First-principles data

Rb3Li2UBr9 (space group P-3m1); r2SCAN+U; site-resolved magnetic moment (U): 1.96 μ_B
C₈H₂₀Cl₄O₆Tc (space group Fdd2, orthorhombic); r2SCAN+rVV10; site-resolved magnetic moment (Tc): 1.76 μ_B